Simulation summary

DFT-PBEsol gives a FePt(11-20) slab (No. 166) (6.7 Å thin film) a net magnetic moment μ of 1.69 μ_B/atom.
revPBE gives Fe2PtPd (No. 47) a net magnetic moment μ of 1.63 μ_B/atom.
DFT-PBE gives a TiRuO4(010) slab (No. 65) (6.7 Å thin film) a net magnetic moment μ of 0.30 μ_B/atom.
DFT (LDA) predicts that Fe (Fm-3m) has a net magnetic moment μ of 0.00 μ_B/atom. Experiment gives Fe (Im-3m) a saturation moment per atom of 2.22 μB (ground state).